Simulation summary

compound, symmetry, system, theory, remark, result
monoclinic Co2GePSr, "Cm, #8", -, LDA, doubtful: it includes the strain energy of another functional's geometry, energy per atom referenced to the I4mm atomic arrangement -1.465 meV per atom
orthorhombic Cu2S2SeSi, "Imm2, #44", -, PET-OMAD-S (machine-learned potential), -, bulk modulus 83 GPa
orthorhombic CdTe2Zn, "Aem2, #39", -, r2SCAN, -, volume 32 A^3/atom
tetragonal AgNb3Ru4, "I4/mmm, #139", -, HSE06, doubtful: it includes the strain energy of another functional's geometry, formation energy from the elements -0.3 eV/atom
tetragonal Bi2O2Te, "I4/mmm, #139", +0.5% [110] uniaxial strain, HSE06, -, volume 20 A^3/atom
LiAuH2, R-3m, -, mBEEF, -, conduction-band effective mass 0.11 m_e
trigonal HfS2Se2Te2W2, "P3m1, #156", -, r2SCAN+D3(BJ), -, mass density 8.494 g/cm3; mean NN distance 2.623 Å; unit-cell edge length a 3.309 Å; c-axis lattice parameter 21.09 Å; mean distance d_avg of the 6 nearest atoms from the Hf site 2.899 Å
hexagonal MgNSc2, "P63/mmc, #194", -, AM05, -, calculated bandgap energy 0.0 eV
tetragonal Cu2Pd3W, "P4/mmm, #123", -, HSE06, -, electronic density of states near the Fermi level (within about 0.2 eV) 0.410 states/eV per atom
tetragonal AgAlS2, "P42/m, #84", -, PBEsol, -, bulk modulus 10 GPa
monoclinic AgAlCdTe3, "Cm, #8", "ε_biax = +1.6% in the (001) plane, all other strains zero", HSE06, -, calculated direct band gap 1.208 eV; total energy per atom referenced to zero strain 4.662 meV per atom; average in-plane stress (tensile positive) 1.418 GPa
orthorhombic Ir5Ni, "Amm2, #38", -, LAK, -, electronic density of states near the Fermi level (within about 0.2 eV) 1.284 states/eV per atom